formula	symmetry	system	theory	remark	result
PdRhLaSi₂	I4̄m2, tetragonal	(100) face, thickness t = 4.1 Å	PBEsol	-	density of states within about 0.2 eV of the Fermi level 0.858 states/eV per atom
KRuO3	R-3m	(10-11) surface, 8.9 Å film	AM05	-	density of states within about 0.2 eV of the Fermi level 0.590 states/eV per atom
AuCu2Sn3	P-3m1	(10-10) surface, 3.6 Å film	r2SCAN	-	density of states within about 0.2 eV of the Fermi level 0.517 states/eV per atom
Ag₂Sr₂Ge	C2/c, monoclinic	(010) face, thickness t = 11.9 Å	r2SCAN	-	density of states within about 0.2 eV of the Fermi level 0.410 states/eV per atom
Sn₃PtRu₂Mg₃	P6̄2m, hexagonal	(101̄0) face, thickness t = 12.9 Å	PBEsol	doubtful	density of states within about 0.2 eV of the Fermi level 0.554 states/eV per atom
Sc4Rh2AuCu	R-3m	(10-10) surface, 6.6 Å film	HSE06	-	density of states within about 0.2 eV of the Fermi level 0.532 states/eV per atom
Au₃Ba₂	R3̄m, rhombohedral	(112̄0) face, thickness t = 11.9 Å	HSE06	-	density of states within about 0.2 eV of the Fermi level 0.437 states/eV per atom
Cu₅CoTi₆	Cmm2, orthorhombic	(010) face, thickness t = 6.5 Å	PBEsol	-	density of states within about 0.2 eV of the Fermi level 0.862 states/eV per atom
NiPt₂	I4₁/amd, tetragonal	(001) face, thickness t = 17.1 Å	r2SCAN+rVV10	-	density of states within about 0.2 eV of the Fermi level 1.087 states/eV per atom; spin polarisation near the Fermi level -57.56 %; largest spin moment on one atom 1.051 μB
Mg₄Sr	I4/m, tetragonal	(110) face, thickness t = 20.3 Å	HSE06	-	density of states within about 0.2 eV of the Fermi level 0.541 states/eV per atom
Ti2Ta	P6/mmm	(10-11) surface, 6.8 Å film	HSEsol	doubtful: the cells may differ in a second way, such as a distortion that only some of them made, so their differences needn't come from the stated change	density of states within about 0.2 eV of the Fermi level 1.437 states/eV per atom
TaTi₂Si₂	P4/mbm, tetragonal	-	r2SCAN	-	density of states within about 0.2 eV of the Fermi level 0.407 states/eV per atom